First-principles data

BaSr₂Au₃Zn₆Ga₃ (Fmm2)
functional: MACE-MPA-0 (machine-learned potential)
ΘD (elastic): 185.6 K

CsRb₂MgBr₅ (Immm)
functional: MACE-MPA-0 (machine-learned potential)
shear modulus (VRH average): 6.39 GPa
VRH-averaged elastic modulus E: 16.48 GPa
Poisson's ratio (Hill): 0.290
longitudinal wave velocity of the polycrystalline aggregate: 2.510 km/s
transverse elastic wave velocity in the polycrystal: 1.365 km/s
ΘD (elastic): 133.5 K

PtNb₂S₆ (C2/m), atomically thin sheet, 1-layer slab
functional: TM
remark: doubtful
workfunction: 5.59 eV

In₃NAsSb (Imm2), C substitutional on N, on 1 of 5 sublattice sites
functional: r2SCAN+SOC
mean density of states in a window of roughly ±0.4 eV centred on EF: 0.195 states/eV per atom

BaIn₃Bi₂(110) surface (C2/m), film 15.9 angstroms in thickness
functional: HSE06
workfunction: 3.42 eV

MoPt₃Cu₂ (P4/mmm)
functional: r2SCAN
a-axis length: 2.766 angstrom
lattice constant c: 10.99 angstrom
mass density: 15.97 g/cc
average nearest-neighbor distance: 2.659 angstrom
shortest interatomic distance: 2.617 angstrom

Ti₂In₂N(11-20) surface (R-3m), film 6.2 angstroms in thickness
functional: HSE06
workfunction: 3.59 eV

Ba₂Bi₂Se₅ (P-3m1)
functional: DD-RSH-CAM
computed widest gap in the density of states around EF: 1.133 eV
computed highest occupied to lowest unoccupied eigenvalue gap: 1.133 eV

Fe₆Ga (R-3m)
functional: MACE-MPA-0 (machine-learned potential)
remark: without LO-TO splitting
highest optical phonon frequency at Γ: 247 cm-1

Ti₅WRu₄ (P4/mmm)
functional: PBEsol
incompressibility: 228 GPa

silver aluminum sulfide (P3m1), Ru substitutional on Ag, on 1 of 9 sublattice sites
functional: PBEsol
a-axis length: 3.489 angstrom
lattice constant c: 6.761 angstrom
average distance from the dopant site to its 4 nearest neighbors: 2.488 angstrom
ΔV/V (per-atom volumes): -0.300 %

Zr₂Ir₂CoNiAl₂ (P-4m2), Ag substitutional on Ni, on 1 of 4 sublattice sites
functional: PBEsol
mean density of states in a window of roughly ±0.4 eV centred on EF: 0.557 states/eV per atom
spin polarisation in the vicinity of the Fermi level: 11.95 %
maximum atom-resolved spin moment: 1.105 μ_B